DFT-HSE06 run on monoclinic Ca2Si3O8 in No. 12, -0.5% (001) biaxial strain finished: longest distance from Ca to its first shell of neighbours = 2.447 Å, strain normal to the (001) plane = 0.396 %
DFT-HSE06 run on Sr4ZnCdSi4O2S12 in P-4 finished: elastic constant C13 = 23.22 GPa, elastic constant C33 = 75.33 GPa, elastic constant C44 = 8.91 GPa, Poisson's ratio (Hill average) = 0.332, longitudinal speed of sound in a polycrystal = 4.578 km/s, transverse speed of sound in a polycrystal = 2.294 km/s
DFT-r2SCAN run on tetragonal Cu2BaP2 in No. 139, ε_biax = +3.6% in the (100) plane, all other strains zero finished: density of states within about 0.2 eV of the Fermi level = 0.529 states/eV per atom, energy relative to the unstrained cell = 23.70 meV/atom, mean in-plane stress, positive in tension = 5.269 GPa
DFT-HSE06 run on CuAgC4N6 in Amm2, +1% biaxial strain in the (001) plane finished: calculated band gap = 3.7 eV
PET-OMat-S (machine-learned potential) run on tetragonal SnNiPd2 in No. 123 finished: lowest optical phonon at the zone centre (negative if imaginary) = 104.1 cm⁻¹
DFT-r2SCAN run on orthorhombic Cu2CaO3 in No. 59, +3% [100] uniaxial strain finished: calculated band gap = 0.0 eV
AM05 run on TiCoPtZn in I-4m2 finished: density of states within about 0.4 eV of the Fermi level = 0.624 states/eV per atom, largest spin moment on one atom = 1.010 μB
PET-OMat-S (machine-learned potential) run on CaHfN2 in Imma, C2/m order finished: volume = 13 Å³ per atom
vdW-DF3-opt1 run on monoclinic BiInSi2O7 in No. 5 finished: mean electron effective mass = 1.16 electron masses
DFT-PBEsol run on tetragonal In2Sr3O6 in No. 139, -0.75% (001) biaxial strain finished: calculated smallest direct gap = 1.788 eV
r²SCAN-L run on tetragonal Sn2Cu2Ba in No. 129 (remark: doubtful) finished: density of states within about 0.2 eV of the Fermi level = 0.554 states/eV per atom
OFR2 run on triclinic Sb2SnTeSe4 in No. 1 (remark: doubtful: it includes the strain energy of another functional's geometry) finished: formation energy = -0.2 eV per atom
DFT-r2SCAN run on tetragonal Al2WOF5 in No. 107, same cell size and shape as WTl2OF5 (remark: doubtful: the average over energy may be far from the value at the Fermi level itself, and can even change the other way) finished: density of states within about 0.2 eV of the Fermi level = 0.611 states/eV per atom
WC run on HP-clinoenstatite MgSiO3 finished: calculated smallest direct gap = 4.845 eV [experimental value: MgSiO3 (enstatite, Pbca): band gap = 8.8 eV (300 K, normal-incidence specular reflectance)]
PBEsol+DMFT run on Sc3Ag3VTe8 in R-3m, at 3 GPa finished: largest lasting moment of a d shell in the paramagnet = 2.291 μB, largest instantaneous moment of a d shell = 2.677 μB
WC run on tetragonal GaMnGe in No. 129, +1.2% (001) biaxial strain finished: energy relative to the unstrained cell = 3.543 meV/atom, mean in-plane stress, positive in tension = 3.011 GPa
CAM-B3LYP run on hexagonal CdO in No. 186 finished: onset of strong absorption (10 per μm) = 3.999 eV, reflectance at 589 nm = 10.37 %, refractive index at 589 nm = 1.950, extinction coefficient at 589 nm = 0.000, refractive index at 193 nm = 1.726, extinction coefficient at 193 nm = 0.569 [experimental value: CdO (phase not stated): refractive index = 2.49 (298 K, lithium line)]
DFT-HSE06 run on hexagonal CoReGe in No. 189 (remark: doubtful) finished: volume = 13 Å³ per atom
DFT-HSE06 run on tetragonal Ag6Pt in No. 139 finished: density of states within about 0.2 eV of the Fermi level = 0.236 states/eV per atom
EAM (force field) run on TaNi7 in Fm-3m, -1.5% uniaxial strain along [110] finished: energy relative to the unstrained cell = 2.132 meV/atom, uniaxial stress, positive in tension = -4.070 GPa
DFT-HSE06 run on tetragonal Ni2Rh4Ti2B in No. 139 finished: calculated band gap = 0.0 eV
DFT-HSE06 run on Ca3NiO4 in R-3c finished: net magnetic moment = 0.2 μB per atom
r²SCAN0 run on rhombohedral Ga3In3PAs5 in No. 146, -1% [0001] uniaxial strain finished: calculated band gap = 1.5 eV
PBEsol+DMFT run on cubic Cu3MoTe4 in No. 215 finished: largest lasting moment of a d shell in the paramagnet = 0.598 μB, largest instantaneous moment of a d shell = 1.883 μB, mass enhancement of the quasiparticles = 1.268